{"compound": "monoclinic Ca₃NiGe₃", "space_group": "C2/m", "method": "DFT (r2SCAN)", "bulk modulus [GPa]": 60}
{"compound": "SbO2F", "space_group": "C2/c", "method": "DFT (r2SCAN)", "energy above hull [meV/atom]": 40, "cohesive energy [eV/atom]": 3.96, "density [g/cm³]": 5.70, "formation energy with spin-orbit coupling [eV/atom]": -1.677}
{"compound": "triclinic RbRhAs₂O₇", "space_group": "P1̄", "method": "DFT (r2SCAN)", "electron mass (at 5° from b) [m_e]": 0.62, "electron mass (at 6° from the normal to the ab plane) [m_e]": 4.6, "electron mass (at 14° from a) [m_e]": 17}
{"compound": "Ca2VN3", "space_group": "Cmc21", "method": "DFT (r2SCAN)", "electron density of states mass [m_e]": 2.5, "effective density of conduction states at 300 K [per cm³]": 9.9e+19, "distance to the next conduction band [eV]": 0.28, "hole mass [m_e]": 2.8, "hole density of states mass [m_e]": 4.0, "effective density of valence states at 300 K [per cm³]": 2e+20}